Computed values

Task: estimate the r²SCAN molecular dynamics result for the recoil ejection of Si from the surface of reconstructed NH2,NH-terminated amorphous Si3N4 after addition of HF at 3.4 per nm² (kick along the outward normal to the Si atom and not to its ligands, which has 3 Si-N and 1 Si-F bonds to the surface or its ligands and lies 2.02 Å below the highest atom, 1.16 nm² cell at 0 K) (remark: not checked against measurements; a learned potential made the glass; it's so stretched that it may come apart).
Answer: kinetic energy left in the outward centre-of-mass motion of Si(NH2)F once free of the surface, estimated for a recoil of 26.55 eV 8.12 eV